Relaxed structures from a DFT study of C on O's site next to interstitial H in Al2O3 (R-3c)

They can include metastable forms and reference structures, such as a clean host or a free molecule. Learned potentials proposed many of the starting structures, and made any amorphous part.

A periodic cell (Al76CHO113, charge -1), relaxed in HSE06:
191
Lattice="4.7596 10.9917 -4.3321 7.1393 -9.6178 -4.3321 -11.8989 -1.374 -4.3321" pbc="T T T"
Al 0.003 0.001 -11.066
Al -0.002 -2.746 -10.588
Al -2.38 1.375 -10.584
Al 2.384 1.375 -10.588
O -3.108 -2.865 -9.759
O 4.028 -1.258 -9.751
O -3.301 0.005 -9.757
O -0.928 4.101 -9.75
O -3.113 -5.383 -9.749
O -0.925 -4.119 -9.748
O 1.647 -2.854 -9.749
O -0.728 -1.26 -9.747
O 1.456 0.002 -9.75
O 6.214 0.001 -9.73
O -0.729 1.261 -9.743
O 4.023 1.263 -9.735
O -3.113 2.857 -9.742
O 1.649 2.854 -9.742
O -3.113 5.379 -9.746
Al -4.766 -5.491 -8.908
Al -0.004 -5.487 -8.903
Al -2.382 -1.375 -8.905
Al 2.38 -1.371 -8.91
Al 7.142 -1.373 -8.905
Al -4.764 2.745 -8.899
Al -0.003 2.744 -8.901
Al 4.759 2.748 -8.902
Al -2.359 6.881 -8.916
Al -4.765 -8.239 -8.424
Al -2.389 -4.116 -8.418
Al 2.376 -4.119 -8.428
Al -4.767 -0.007 -8.44
Al -0.004 0 -8.419
Al 4.756 0.001 -8.43
Al 9.52 0.007 -8.41
Al -2.382 4.123 -8.422
Al 2.377 4.118 -8.424
Al -4.759 8.241 -8.428
O -6.445 -2.673 -7.67
O -6.446 -0.075 -7.651
O -3.841 -9.614 -7.58
O -6.413 -8.355 -7.578
O -1.662 -8.347 -7.573
O -4.033 -6.763 -7.579
O 0.721 -6.743 -7.571
O -6.228 -5.515 -7.602
O -1.463 -5.489 -7.575
O 3.298 -5.492 -7.581
O -4.042 -4.245 -7.591
O 0.728 -4.228 -7.582
O 5.481 -4.232 -7.589
O -1.637 -2.639 -7.592
O 3.103 -2.636 -7.592
O 7.866 -2.636 -7.585
O -3.806 -1.395 -7.64
O 0.921 -1.372 -7.582
O 5.679 -1.373 -7.588
O 10.444 -1.37 -7.576
O -1.646 -0.109 -7.577
O 3.102 -0.11 -7.588
O 7.868 -0.111 -7.578
O -4.039 1.478 -7.574
O 0.729 1.488 -7.581
O 5.485 1.489 -7.582
O 10.254 1.49 -7.57
O -1.461 2.746 -7.577
O -6.22 2.756 -7.581
O 3.299 2.75 -7.579
O 8.064 2.754 -7.576
O -4.034 4.009 -7.579
O 0.725 4.013 -7.582
O 5.484 4.013 -7.577
O -6.413 5.609 -7.579
O -1.656 5.601 -7.575
O 3.107 5.604 -7.579
O -3.842 6.868 -7.581
O 0.928 6.886 -7.581
O -6.409 8.133 -7.579
O -1.65 8.124 -7.575
O -4.029 9.736 -7.586
Al 4.753 -2.743 -6.751
Al 0 5.514 -6.752
Al -2.367 9.624 -6.754
Al -7.145 -6.869 -6.736
Al -2.38 -6.867 -6.734
Al 2.375 -6.862 -6.731
Al -4.834 -2.783 -6.732
Al -0.004 -2.747 -6.736
Al 9.515 -2.745 -6.736
Al -7.141 1.375 -6.738
Al -2.382 1.367 -6.727
Al 2.378 1.374 -6.738
Al 7.138 1.376 -6.741
Al -4.759 5.5 -6.74
Al 4.755 5.496 -6.735
Al -4.758 -5.52 -6.26
Al -0.001 -5.495 -6.257
Al 4.756 -5.493 -6.261
Al -2.396 -1.388 -6.251
Al 2.371 -1.372 -6.265
Al 7.134 -1.376 -6.259
Al 4.757 2.745 -6.254
Al -9.522 2.753 -6.257
Al -0.002 2.756 -6.256
Al -2.379 6.878 -6.269
Al 2.375 6.878 -6.259
Al 7.135 6.868 -6.255
Al 2.392 -9.618 -6.22
Al -7.195 -1.36 -6.232
H -4.942 -0.848 -6.163
Al -4.765 2.754 -6.249
O 4.043 -9.716 -5.378
O 1.661 -8.122 -5.391
O 6.409 -8.125 -5.41
O -0.92 -6.872 -5.412
O 3.839 -6.861 -5.409
O -3.103 -5.626 -5.414
O 1.65 -5.606 -5.413
O 6.405 -5.605 -5.419
O -5.492 -4.096 -5.423
O -0.714 -4.018 -5.407
O 4.018 -4.013 -5.424
O -8.111 -2.776 -5.422
O -3.223 -2.79 -5.419
O 6.211 -2.762 -5.443
O 1.455 -2.747 -5.417
O -10.259 -1.482 -5.41
O -0.725 -1.485 -5.414
O 4.014 -1.489 -5.443
C -5.489 -1.443 -5.446
O -3.073 0.133 -5.392
O 1.645 0.114 -5.417
O 6.408 0.115 -5.434
O -7.928 0.167 -5.427
O -10.457 1.386 -5.413
O -5.7 1.431 -5.388
O -0.909 1.387 -5.408
O 3.824 1.368 -5.426
O -3.108 2.646 -5.414
O 1.649 2.642 -5.417
O 6.415 2.644 -5.428
O -7.882 2.662 -5.413
O -5.49 4.248 -5.414
O -0.73 4.24 -5.416
O 4.028 4.233 -5.414
O -3.304 5.502 -5.417
O 1.456 5.499 -5.419
O 6.214 5.495 -5.413
O -0.728 6.761 -5.416
O 4.027 6.755 -5.41
O 6.39 8.347 -5.419
O 1.664 8.355 -5.39
O 3.842 9.626 -5.405
Al 4.762 -8.233 -4.561
Al -2.373 -4.134 -4.569
Al 2.37 -4.122 -4.571
Al -9.536 0.011 -4.571
Al -0.001 0.002 -4.573
Al 4.757 -0.014 -4.57
Al -2.382 4.128 -4.577
Al 2.376 4.126 -4.572
Al 4.755 8.243 -4.569
Al -4.775 0.036 -4.494
Al 2.377 -6.869 -4.085
Al 4.743 -2.766 -4.115
Al -4.725 -2.672 -4.127
Al -0.004 -2.747 -4.091
Al -7.151 1.384 -4.091
Al -2.373 1.375 -4.09
Al 2.38 1.379 -4.092
Al -0.004 5.5 -4.099
Al 4.756 5.498 -4.09
O 3.094 -2.87 -3.258
O 3.099 2.874 -3.254
O 0.916 4.129 -3.251
O 3.103 5.392 -3.252
O 3.103 -5.387 -3.245
O 0.918 -4.126 -3.248
O -1.634 -2.859 -3.227
O 0.727 -1.261 -3.249
O -3.992 -1.239 -3.152
O -1.445 0.008 -3.235
O 3.283 0 -3.246
O -6.229 0.062 -3.169
O -4.02 1.282 -3.229
O 0.731 1.269 -3.246
O -1.651 2.865 -3.248
Al -2.359 -1.37 -2.382
Al 2.371 -1.384 -2.408
Al -0.002 2.755 -2.406
Al 0.002 0.009 -1.924

A periodic cell (Al76CHO113, charge -2, net moment 1 μB), relaxed in HSE06:
191
Lattice="4.7596 10.9917 -4.3321 7.1393 -9.6178 -4.3321 -11.8989 -1.374 -4.3321" pbc="T T T"
Al 0.022 -0.127 -11.098
Al -2.297 -4.05 -11.002
Al 2.37 1.34 -10.607
Al -2.357 1.368 -10.598
O 1.721 -2.805 -9.753
O 4.061 -1.259 -9.755
O -3.311 0.014 -9.754
O -3.108 2.848 -9.758
O -0.942 4.113 -9.75
O -3.111 -5.388 -9.721
O -3.117 -2.838 -9.738
O -0.721 -1.237 -9.688
O 1.467 -0.004 -9.746
O 6.219 0.003 -9.747
O -0.727 1.274 -9.736
O 4.032 1.254 -9.747
O 1.653 2.814 -9.743
O -3.111 5.378 -9.748
O -0.935 -4.164 -9.614
Al 0.055 -2.768 -9.057
Al 0.054 -5.612 -8.895
Al -4.759 -5.496 -8.927
Al -2.424 -1.355 -8.932
Al 7.15 -1.381 -8.905
Al 2.443 -1.333 -8.916
Al -4.763 2.75 -8.92
Al 0.001 2.763 -8.909
Al 4.753 2.751 -8.909
Al -2.38 6.868 -8.906
Al 2.439 -4.138 -8.48
Al -4.759 -8.263 -8.418
Al -4.772 0.009 -8.432
Al 4.785 0.007 -8.43
Al 9.517 -0.025 -8.43
Al -0.03 0.068 -8.43
Al -2.389 4.126 -8.426
Al 2.378 4.129 -8.403
Al -4.765 8.232 -8.445
Al -2.365 -4.206 -8.157
O -1.542 -2.496 -7.695
O 10.349 -1.387 -7.659
O -6.373 5.526 -7.695
O -6.367 8.198 -7.697
O -3.844 -9.64 -7.584
O -6.414 -8.366 -7.585
O -1.656 -8.408 -7.581
O 0.767 -6.851 -7.599
O -4.049 -6.779 -7.576
O -1.431 -5.721 -7.633
O -6.25 -5.523 -7.589
O 3.326 -5.51 -7.59
O -4.157 -4.24 -7.62
O 5.497 -4.236 -7.583
C 0.665 -4.133 -7.612
O -6.421 -2.633 -7.586
O 3.133 -2.614 -7.58
O 7.867 -2.633 -7.566
O -3.841 -1.364 -7.583
O 0.885 -1.36 -7.64
O 5.682 -1.371 -7.586
O -6.418 -0.116 -7.594
O -1.674 -0.05 -7.566
O 3.115 -0.107 -7.585
O 7.851 -0.101 -7.592
O -4.03 1.487 -7.591
O 0.729 1.498 -7.57
O 5.486 1.486 -7.581
O 10.242 1.474 -7.564
O -6.216 2.72 -7.609
O 3.298 2.738 -7.578
O 8.059 2.748 -7.585
O -1.457 2.764 -7.578
O -4.028 4.007 -7.601
O 0.725 3.996 -7.565
O 5.48 4.002 -7.587
O -1.643 5.604 -7.587
O 3.104 5.592 -7.577
O -3.825 6.863 -7.586
O 0.918 6.863 -7.617
O -1.645 8.127 -7.583
O -4.016 9.711 -7.59
Al -7.142 1.372 -6.751
Al -4.862 5.526 -6.79
Al -7.159 -6.884 -6.743
Al -2.398 -6.94 -6.717
Al 2.379 -6.871 -6.744
Al -4.783 -2.739 -6.728
Al 4.774 -2.748 -6.741
Al -2.385 1.413 -6.732
Al 2.378 1.376 -6.734
Al 7.14 1.373 -6.747
Al 0.014 5.507 -6.744
Al 4.746 5.496 -6.73
Al -2.375 9.608 -6.744
H -2.289 -4.104 -6.508
Al -0.025 -2.725 -6.511
Al 2.381 -9.618 -6.258
Al -4.791 -5.514 -6.275
Al -0.018 -5.474 -6.268
Al 4.759 -5.5 -6.261
Al -7.153 -1.376 -6.264
Al 2.407 -1.38 -6.261
Al 7.161 -1.386 -6.263
Al -2.4 -1.304 -6.27
Al -4.756 2.748 -6.292
Al 4.756 2.748 -6.261
Al 0.005 2.757 -6.253
Al -2.384 6.85 -6.27
Al 2.393 6.881 -6.308
Al -9.521 2.776 -6.247
Al 7.123 6.871 -6.232
O -10.221 -1.462 -5.464
O -5.47 4.212 -5.478
O 6.226 5.449 -5.461
O 1.609 8.36 -5.458
O 4.022 -9.721 -5.412
O 1.651 -8.141 -5.409
O 6.412 -8.136 -5.412
O -0.929 -6.875 -5.403
O 3.842 -6.877 -5.419
O -3.187 -5.719 -5.37
O 1.658 -5.617 -5.417
O 6.406 -5.615 -5.42
O -5.493 -4.01 -5.421
O 4.023 -4.013 -5.425
O -8.051 -2.752 -5.423
O 6.199 -2.754 -5.43
O 1.486 -2.698 -5.369
O -3.361 -2.627 -5.383
O -5.52 -1.472 -5.419
O -0.763 -1.458 -5.393
O 4.041 -1.481 -5.418
O -7.872 0.097 -5.421
O -3.119 0.145 -5.41
O 1.643 0.103 -5.433
O 6.412 0.108 -5.417
O -10.442 1.375 -5.416
O -5.673 1.358 -5.438
O -0.919 1.385 -5.407
O 3.835 1.366 -5.421
O -7.852 2.589 -5.443
O -3.103 2.644 -5.423
O 1.654 2.635 -5.41
O 6.408 2.626 -5.424
O -0.72 4.235 -5.412
O 4.023 4.214 -5.411
O -3.282 5.488 -5.416
O 1.457 5.501 -5.419
O 4.026 6.741 -5.434
O -0.731 6.756 -5.419
O 6.423 8.363 -5.428
O 3.82 9.622 -5.413
O -0.619 -4.005 -5.214
Al -2.404 -4.125 -4.794
Al 4.759 -8.255 -4.568
Al 2.379 -4.124 -4.563
Al -9.528 -0.013 -4.577
Al -4.765 0.002 -4.572
Al -0.003 0.01 -4.552
Al 4.762 -0.005 -4.575
Al -2.359 4.12 -4.577
Al 2.38 4.134 -4.56
Al 4.742 8.232 -4.365
Al 2.375 -6.873 -4.096
Al 4.76 -2.757 -4.094
Al -4.754 -2.737 -4.076
Al -7.147 1.331 -4.098
Al -2.381 1.377 -4.086
Al 2.38 1.376 -4.09
Al 0.019 5.512 -4.085
Al 4.752 5.494 -4.108
Al -0.016 -2.772 -3.947
O 3.11 -5.393 -3.261
O 3.121 -2.861 -3.253
O -6.217 -0.016 -3.252
O 3.3 -0.007 -3.264
O 0.729 1.263 -3.257
O -1.641 2.857 -3.251
O 3.104 2.852 -3.254
O 0.958 -4.127 -3.208
O -1.674 -2.833 -3.228
O 0.723 -1.255 -3.238
O -4.042 -1.24 -3.242
O -1.461 0.011 -3.245
O -4.026 1.264 -3.247
O 0.922 4.121 -3.249
O 3.114 5.383 -3.219
Al -2.384 -1.371 -2.387
Al 2.379 -1.386 -2.399
Al 0.008 2.744 -2.403
Al -0.003 -0.023 -1.895

A periodic cell (Al76CHO113, charge -3), relaxed in HSE06:
191
Lattice="4.7596 10.9917 -4.3321 7.1393 -9.6178 -4.3321 -11.8989 -1.374 -4.3321" pbc="T T T"
Al 0.021 -0.14 -11.081
Al 2.369 1.336 -10.606
Al -2.355 1.364 -10.595
O -3.149 -2.819 -9.761
O 1.721 -2.791 -9.762
O 4.059 -1.25 -9.753
O -3.31 0.014 -9.755
O 6.218 0.006 -9.753
O 4.034 1.262 -9.752
O -3.107 2.846 -9.757
O -3.153 -5.4 -9.748
O -1.032 -4.174 -9.71
O -0.706 -1.269 -9.666
O 1.468 -0.004 -9.742
O -0.727 1.259 -9.733
O 1.652 2.81 -9.743
O -0.943 4.108 -9.747
O -3.108 5.378 -9.745
Al 0.039 -2.881 -9.093
Al -4.762 -5.498 -8.926
Al 0.033 -5.545 -8.895
Al -2.426 -1.369 -8.935
Al 7.147 -1.378 -8.912
Al 2.434 -1.34 -8.905
Al -4.763 2.756 -8.916
Al 0 2.752 -8.906
Al 4.752 2.767 -8.921
Al -2.38 6.869 -8.899
Al -4.759 -8.267 -8.415
Al 2.41 -4.121 -8.373
Al -4.772 0.013 -8.433
Al -0.022 0.043 -8.416
Al 4.781 0.016 -8.432
Al 9.514 -0.02 -8.439
Al -2.391 4.125 -8.423
Al 2.378 4.134 -8.409
Al -4.766 8.226 -8.439
Al -2.346 -4.212 -8.148
O -1.484 -5.757 -7.667
C 0.648 -4.136 -7.675
O -1.602 -2.491 -7.679
O 10.337 -1.385 -7.68
O -6.37 5.528 -7.692
O -6.372 8.199 -7.7
O -3.845 -9.646 -7.581
O -6.412 -8.37 -7.58
O -1.658 -8.418 -7.581
O -4.063 -6.787 -7.568
O 0.766 -6.85 -7.591
O -6.248 -5.519 -7.587
O 3.352 -5.524 -7.58
O -4.146 -4.241 -7.616
O 5.502 -4.233 -7.577
O -6.417 -2.629 -7.583
O 3.169 -2.578 -7.573
O 7.856 -2.628 -7.582
O -3.857 -1.352 -7.584
O 5.686 -1.36 -7.586
O 0.923 -1.329 -7.594
O -6.42 -0.111 -7.594
O 3.126 -0.085 -7.582
O 7.846 -0.091 -7.605
O -1.67 -0.048 -7.565
O -4.03 1.488 -7.592
O 0.729 1.499 -7.57
O 5.487 1.495 -7.585
O 10.242 1.47 -7.559
O -6.219 2.718 -7.62
O 3.298 2.747 -7.582
O -1.458 2.761 -7.578
O 8.061 2.75 -7.585
O -4.025 4.006 -7.601
O 0.723 3.996 -7.565
O 5.481 4.006 -7.588
O -1.645 5.602 -7.584
O 3.105 5.596 -7.582
O -3.824 6.861 -7.581
O 0.916 6.864 -7.614
O -1.643 8.128 -7.584
O -4.017 9.706 -7.588
Al -7.157 -6.885 -6.74
Al -2.401 -6.946 -6.718
Al 2.375 -6.866 -6.743
Al -4.776 -2.735 -6.732
Al 4.783 -2.74 -6.737
Al 9.569 -2.671 -6.691
Al -7.144 1.379 -6.748
Al -2.386 1.405 -6.731
Al 2.38 1.385 -6.735
Al 7.139 1.379 -6.75
Al -4.866 5.523 -6.748
Al 0.011 5.509 -6.745
Al 4.749 5.504 -6.735
Al -2.374 9.61 -6.747
H -2.266 -4.137 -6.495
Al 0.048 -2.76 -6.549
Al 2.381 -9.615 -6.264
Al -4.789 -5.515 -6.273
Al 4.761 -5.504 -6.26
Al 0.007 -5.437 -6.326
Al -7.15 -1.373 -6.261
Al 2.411 -1.366 -6.257
Al 7.148 -1.373 -6.269
Al -2.377 -1.324 -6.284
Al -4.76 2.752 -6.289
Al 0.003 2.759 -6.253
Al 4.759 2.754 -6.268
Al -2.397 6.848 -6.26
Al 2.392 6.883 -6.319
Al -9.521 2.783 -6.244
Al 7.126 6.874 -6.233
O -10.219 -1.461 -5.462
O -5.475 4.201 -5.495
O 6.227 5.453 -5.461
O 1.606 8.363 -5.47
O 4.024 -9.719 -5.416
O 1.655 -8.144 -5.409
O 6.413 -8.14 -5.409
O -0.929 -6.862 -5.415
O 3.85 -6.882 -5.414
O -3.197 -5.723 -5.362
O 1.671 -5.629 -5.403
O 6.401 -5.621 -5.416
O -5.494 -4.011 -5.42
O 4.026 -4.01 -5.423
O -8.048 -2.75 -5.419
O 6.196 -2.747 -5.427
O -3.356 -2.634 -5.389
O -5.517 -1.473 -5.418
O -0.739 -1.469 -5.403
O 4.047 -1.47 -5.408
O -7.871 0.1 -5.421
O -3.11 0.135 -5.414
O 1.653 0.121 -5.42
O 6.404 0.12 -5.423
O -10.442 1.373 -5.415
O -5.671 1.356 -5.441
O -0.915 1.385 -5.408
O 3.838 1.377 -5.419
O -7.849 2.598 -5.449
O -3.101 2.64 -5.423
O 1.654 2.642 -5.413
O 6.411 2.632 -5.427
O -0.728 4.237 -5.413
O 4.023 4.218 -5.418
O -3.293 5.494 -5.396
O 1.452 5.503 -5.425
O 4.026 6.744 -5.438
O -0.738 6.758 -5.421
O 6.426 8.364 -5.425
O 3.82 9.625 -5.418
O 1.509 -2.669 -5.328
O -0.594 -4.005 -5.215
Al -2.38 -4.129 -4.813
Al 4.76 -8.256 -4.566
Al 2.377 -4.122 -4.57
Al -9.525 -0.014 -4.574
Al -4.761 0.002 -4.578
Al 0.001 0.005 -4.557
Al 4.762 0.005 -4.572
Al -2.374 4.126 -4.575
Al 2.381 4.139 -4.561
Al 4.739 8.231 -4.365
Al 2.377 -6.867 -4.099
Al 4.759 -2.751 -4.092
Al -4.748 -2.741 -4.081
Al -7.147 1.353 -4.1
Al -2.378 1.378 -4.089
Al 2.379 1.379 -4.09
Al 0.014 5.508 -4.089
Al 4.751 5.497 -4.107
Al -0.004 -2.761 -3.973
O 3.116 -5.392 -3.256
O -6.217 -0.013 -3.257
O 3.302 -0.003 -3.26
O 0.729 1.265 -3.254
O -1.632 2.852 -3.251
O 3.101 2.851 -3.254
O 0.917 4.116 -3.258
O 0.963 -4.121 -3.205
O 3.13 -2.86 -3.24
O -1.666 -2.831 -3.236
O -4.04 -1.24 -3.247
O 0.725 -1.247 -3.231
O -1.459 0.01 -3.25
O -4.024 1.264 -3.249
O 3.1 5.376 -3.243
Al -2.379 -1.372 -2.396
Al 2.381 -1.385 -2.396
Al 0.01 2.745 -2.403
Al 0 -0.022 -1.898
